Calculated properties

[PBEsol+D3(BJ)] CsRbK₂Ca₄Sb₄ (I4mm): theoretical lowest direct band-gap energy E_dir = 1.531 eV